Computed values

Task: estimate the r²SCAN+rVV10 result for NiCoTi₂Ge₂ [Pmc2₁].
Answer: density of states within about 0.4 eV of the Fermi level 0.672 states/eV per atom

Task: estimate the LDA result for CuMoSe4 [P-1] (P-1 order with 0% unlike pairs).
Answer: density of states within about 0.4 eV of the Fermi level 0.536 states/eV per atom

Task: estimate the PBEsol result for Co₁₆MoFe [C2/m].
Answer: density of states within about 0.4 eV of the Fermi level 1.246 states/eV per atom, spin polarisation near the Fermi level -43.37 % and largest spin moment on one atom 2.580 μB

Task: estimate the r2SCAN result for Ga₆Hf₁₀N [P3̄1m].
Answer: density of states within about 0.4 eV of the Fermi level 0.606 states/eV per atom

Task: estimate the TASK result for CrN [I4/mmm] (-3% uniaxial strain along [100], other dimensions held).
Answer: density of states within about 0.4 eV of the Fermi level 0.286 states/eV per atom and largest spin moment on one atom 2.735 μB
Measurements on unstrained CrN (phase not stated) find an ordered moment of 2.36 μB (for Cr, 4.2 K, low-temperature distorted phase, neutron diffraction).

Q: What does r2SCAN give for RuMo₂Nb₃ [Cmmm] (biaxially strained by +1.5% in the (001) plane)?
A: The density of states within about 0.4 eV of the Fermi level is 0.556 states/eV per atom, the energy relative to the unstrained cell is 10.12 meV/atom and the mean in-plane stress, positive in tension is 6.636 GPa.

Task: estimate the PBEsol result for BiIn₂Se [Imma].
Answer: density of states within about 0.4 eV of the Fermi level 0.440 states/eV per atom, shear modulus (Hill average) 16.84 GPa, Young's modulus (Hill average) 45.68 GPa, highest zone-centre vibration of the computed cell 138.8 cm⁻¹, Poisson's ratio (Hill average) 0.357 and longitudinal speed of sound in a polycrystal 3.094 km/s

Task: estimate the vdW-DF2 result for Mn3Co2Pt3Ni4 [P2/m] (+1.12% shear strain between [100] and [010]).
Answer: density of states within about 0.4 eV of the Fermi level 1.202 states/eV per atom, spin polarisation near the Fermi level 2.23 % and largest spin moment on one atom 3.260 μB

Task: estimate the SCAN result for Mo₂VSi₃C₆ [P3m1].
Answer: density of states within about 0.4 eV of the Fermi level 0.299 states/eV per atom

Q: What does PBEsol give for La4Ni4Ge2AsP [Imm2] (+0.8% uniaxial strain along [010])?
A: The density of states within about 0.4 eV of the Fermi level is 0.713 states/eV per atom, the energy relative to the unstrained cell is 0.253 meV/atom and the uniaxial stress, positive in tension is 0.817 GPa.

Task: estimate the HISS result for Sn₃CuAgAu₇ [Imm2] (uniaxial strain ε = +1.2% along [010]).
Answer: density of states within about 0.4 eV of the Fermi level 0.258 states/eV per atom

Task: estimate the OFR2 result for WLi₂F₆ [P3̄1c] (remark: doubtful: the average over energy may be far from the value at the Fermi level itself, and can even change the other way).
Answer: density of states within about 0.4 eV of the Fermi level 0.911 states/eV per atom

Q: What does optB88-vdW give for Zn₂Cu₉Ge [P4/mmm]?
A: The density of states within about 0.4 eV of the Fermi level is 0.283 states/eV per atom.

Q: What does PBEsol give for Pd6Ni2AgSn3 [C2/m]?
A: The density of states within about 0.4 eV of the Fermi level is 0.356 states/eV per atom.

Q: What does r2SCAN give for Pb₁₁Sn₂Si [R3m]?
A: The density of states within about 0.4 eV of the Fermi level is 0.253 states/eV per atom.

Task: estimate the r2SCAN result for Zn₂NiCo₁₁Ru₂ [I4/mmm] (biaxially strained by +2% in the (001) plane).
Answer: density of states within about 0.4 eV of the Fermi level 0.833 states/eV per atom, spin polarisation near the Fermi level -52.39 % and largest spin moment on one atom 1.937 μB